- CuSc$_{3}$O (Cmcm): MACE-MPA-0 (machine-learned potential) lowest optical phonon frequency at Γ (imaginary shown as negative) 78.77 1/cm
- NbFeGe$_{2}$ (P4/nmm): PET-OMat-S (machine-learned potential) lowest optical phonon frequency at Γ (imaginary shown as negative) 93.58 1/cm
- Hf2Zr2C3 (P-1): MACE-MPA-0 (machine-learned potential) lowest optical phonon frequency at Γ (imaginary shown as negative) 123.2 1/cm
- BiLaBa (I4/mmm): MACE-MPA-0 (machine-learned potential) lowest optical phonon frequency at Γ (imaginary shown as negative) 42.29 1/cm
- MnRhPtAl (F-43m): PET-OMat-S (machine-learned potential) lowest optical phonon frequency at Γ (imaginary shown as negative) 135.3 1/cm
- Al$_{3}$Ti$_{2}$ (I4/mmm): PET-OMAD-S (machine-learned potential) lowest optical phonon frequency at Γ (imaginary shown as negative) 99.80 1/cm
- Cu$_{2}$Ag (P3$_{1}$12): EAM (force field) lowest optical phonon frequency at Γ (imaginary shown as negative) 69.49 1/cm
- Hf$_{3}$N (P6$_{3}$22): DFT-PBEsol lowest optical phonon frequency at Γ (imaginary shown as negative) 83.06 1/cm
- ZnMgLi$_{2}$N$_{2}$ (R3m): DFT-PBEsol lowest optical phonon frequency at Γ (imaginary shown as negative) 199.5 1/cm
- Ni$_{6}$W$_{7}$ (R$\bar{3}$m): MEAM (force field) lowest optical phonon frequency at Γ (imaginary shown as negative) 163.5 1/cm
- AgAu$_{2}$Mg$_{2}$ (P4/mbm): DFT-PBEsol lowest optical phonon frequency at Γ (imaginary shown as negative) 30.12 1/cm
- InTi$_{4}$GeC$_{2}$ (P$\bar{6}$m2): SevenNet-0 (machine-learned potential) lowest optical phonon frequency at Γ (imaginary shown as negative) 66.23 1/cm
- Ni$_{2}$VTe$_{3}$ (P2$_{1}$/m): rVV10 lowest optical phonon frequency at Γ (imaginary shown as negative) 53.37 1/cm
- ordered Hg$_{0.4}$Zn$_{0.6}$Te (I$\bar{4}$m2): Stillinger-Weber (force field) lowest optical phonon frequency at Γ (imaginary shown as negative) 34.70 1/cm
- Al$_{2}$Ta$_{3}$ (P4/mbm): DFT-PBEsol lowest optical phonon frequency at Γ (imaginary shown as negative) 81.04 1/cm
- Ti4FeNi (P4/mmm): EAM (force field) lowest optical phonon frequency at Γ (imaginary shown as negative) 124.3 1/cm
- Sn$_{2}$Al$_{3}$RhSc$_{3}$ (P$\bar{6}$2m): SevenNet-0 (machine-learned potential) lowest optical phonon frequency at Γ (imaginary shown as negative) 76.06 1/cm
- NiMo$_{2}$ (I4/mcm): MACE-MPA-0 (machine-learned potential) lowest optical phonon frequency at Γ (imaginary shown as negative) 76.86 1/cm
- AlIrLa (Pnma): PET-OMAD-S (machine-learned potential) lowest optical phonon frequency at Γ (imaginary shown as negative) 56.42 1/cm
- Bi$_{2}$SnCd (I$\bar{4}$2d): DFT-PBEsol lowest optical phonon frequency at Γ (imaginary shown as negative) 11.68 1/cm
- In$_{2}$Cu$_{2}$Sb (C2/m): DFT-PBEsol lowest optical phonon frequency at Γ (imaginary shown as negative) 56.98 1/cm
- La6GeTe5 (C2/m): DFT-PBEsol lowest optical phonon frequency at Γ (imaginary shown as negative) 52.30 1/cm
- Hf4Sb2AsP (P-3m1): DFT-PBEsol lowest optical phonon frequency at Γ (imaginary shown as negative) 76.77 1/cm
- MoZnN$_{2}$ (P6$_{3}$/mmc): DFT-PBEsol lowest optical phonon frequency at Γ (imaginary shown as negative) 67.28 1/cm
- AgScSrTe$_{3}$ (P2$_{1}$/m): DFT-PBEsol lowest optical phonon frequency at Γ (imaginary shown as negative) 35.30 1/cm
- MgNiN (P4/mmm): DFT-r2SCAN lowest optical phonon frequency at Γ (imaginary shown as negative) 232.5 1/cm
- HfCs$_{2}$Cl$_{4}$Br$_{2}$ (C2/m): DFT-PBEsol lowest optical phonon frequency at Γ (imaginary shown as negative) 33.15 1/cm
- PtCo$_{2}$Fe (P4mm): DFT-PBEsol lowest optical phonon frequency at Γ (imaginary shown as negative) 102.9 1/cm
- TiPt2Al4 (R-3m): DFT-PBEsol lowest optical phonon frequency at Γ (imaginary shown as negative) 78.92 1/cm
- LaAu3As2 (P-1): PET-OMAD-S (machine-learned potential) lowest optical phonon frequency at Γ (imaginary shown as negative) 28.85 1/cm
- CuAu$_{2}$Ti (P4/mmm): EAM (force field) (remark: doubtful: it relaxed to a cell whose proportions differ from the given one's by over 8%) lowest optical phonon frequency at Γ (imaginary shown as negative) 71.16 1/cm
- GaPdRhBa$_{2}$ (P4/nmm): PET-MAD-S 1.6 (machine-learned potential) lowest optical phonon frequency at Γ (imaginary shown as negative) 25.55 1/cm